{"compound": "cubic Ag", "space_group": "Im-3m, No. 229", "method": "AM05", "DOS within ~0.2 eV of EF [states/eV per atom]": 0.277, "mean Fermi speed [10⁵ m/s]": 13.94}
{"compound": "rhombohedral AuBa2Co", "space_group": "R3m, No. 160", "system": "in the Ba2IrAu lattice", "method": "DFT-LDA", "DOS within ~0.2 eV of EF [states/eV per atom]": 1.558, "spin polarization P close to the Fermi level [%]": -50.08, "highest spin magnetic moment among all atomic sites [μB]": 1.273}